Computed values

Task: estimate the r2SCAN result for YPdIn5 (P4/mmm).
Answer: unscreened Drude plasma energy 5.71 eV, smallest eigenvalue of the unscreened plasma frequency tensor 4.28 eV, first (lowest) plasmon energy 12.00 eV, plasmonic figure of merit −ε′/ε″ at 633 nm 0.35, solar absorptance of an opaque sample 33 % and light transmittance τ_v of a 10 nm layer 18 %

Task: estimate the r2SCAN result for La3Zn3In2 (Cmcm).
Answer: unscreened Drude plasma energy 2.31 eV, smallest eigenvalue of the unscreened plasma frequency tensor 2.06 eV, first (lowest) plasmon energy 11.96 eV, plasmonic figure of merit −ε′/ε″ at 633 nm 0.07, solar absorptance of an opaque sample 42 % and light transmittance τ_v of a 10 nm layer 23 %

Task: estimate the r2SCAN result for TaMnRuIr (F-43m).
Answer: unscreened Drude plasma energy 3.00 eV, first (lowest) plasmon energy 16.14 eV, solar absorptance of an opaque sample 46 %, light transmittance τ_v of a 10 nm layer 15 % and average imaginary part of the interband relative permittivity (800–2500 nm) 31

Task: estimate the r2SCAN result for Y4S3 (C2/m).
Answer: unscreened Drude plasma energy 2.94 eV, smallest eigenvalue of the unscreened plasma frequency tensor 2.52 eV, first (lowest) plasmon energy 13.27 eV, plasmonic figure of merit −ε′/ε″ at 633 nm 0.58, solar absorptance of an opaque sample 41 % and light transmittance τ_v of a 10 nm layer 39 %

Q: What does r2SCAN give for Ca4MgIn3 (R-3m)?
A: The unscreened Drude plasma energy is 4.30 eV, the plasmonic figure of merit −ε′/ε″ at 633 nm is 0.29, the solar absorptance of an opaque sample is 35 %, the light transmittance τ_v of a 10 nm layer is 29 % and the average imaginary part of the interband relative permittivity (800–2500 nm) is 21.

Task: estimate the r2SCAN result for Ca2RhIrSn4 (Amm2).
Answer: unscreened Drude plasma energy 4.02 eV, smallest eigenvalue of the unscreened plasma frequency tensor 3.45 eV, first (lowest) plasmon energy 14.86 eV, solar absorptance of an opaque sample 47 %, light transmittance τ_v of a 10 nm layer 32 % and energy width ΔE of the hyperbolic window 0.00 eV

Task: estimate the r2SCAN result for Y2Pd5Au (Pbam).
Answer: unscreened Drude plasma energy 4.08 eV, smallest eigenvalue of the unscreened plasma frequency tensor 3.82 eV, first (lowest) plasmon energy 0.84 eV, width of the transparent window on the high-energy side of the plasmon 0.00 eV, solar absorptance of an opaque sample 48 % and light transmittance τ_v of a 10 nm layer 15 %

Q: What does r2SCAN give for LiCoAs (P4/nmm)?
A: The unscreened Drude plasma energy is 3.19 eV, the solar absorptance of an opaque sample is 53 %, the light transmittance τ_v of a 10 nm layer is 35 % and the average imaginary part of the interband relative permittivity (800–2500 nm) is 18.

Q: What does r2SCAN give for Ta2Nb3Ru (Cmmm)?
A: The unscreened Drude plasma energy is 5.67 eV, the smallest eigenvalue of the unscreened plasma frequency tensor is 5.26 eV, the first (lowest) plasmon energy is 22.57 eV, the plasmonic figure of merit −ε′/ε″ at 633 nm is 0.17, the solar absorptance of an opaque sample is 33 % and the light transmittance τ_v of a 10 nm layer is 15 %.

Task: estimate the r2SCAN result for Ca2AgIn8 (P4/mmm).
Answer: unscreened Drude plasma energy 6.00 eV, smallest eigenvalue of the unscreened plasma frequency tensor 5.35 eV, first (lowest) plasmon energy 11.39 eV, plasmonic figure of merit −ε′/ε″ at 633 nm 1.3, solar absorptance of an opaque sample 20 % and light transmittance τ_v of a 10 nm layer 20 %

Task: estimate the r2SCAN result for Ca2AuZn (P2_1/m).
Answer: unscreened Drude plasma energy 4.61 eV, smallest eigenvalue of the unscreened plasma frequency tensor 3.54 eV, first (lowest) plasmon energy 4.13 eV, width of the transparent window on the high-energy side of the plasmon 0.00 eV, plasmonic figure of merit −ε′/ε″ at 633 nm 1.5 and solar absorptance of an opaque sample 29 %

Task: estimate the r2SCAN result for silver subfluoride (Ag2F).
Answer: unscreened Drude plasma energy 4.78 eV, smallest eigenvalue of the unscreened plasma frequency tensor 2.27 eV, first (lowest) plasmon energy 2.22 eV, interband absorption onset energy 2.46 eV, width of the transparent window on the high-energy side of the plasmon 0.24 eV and solar absorptance of an opaque sample 46 %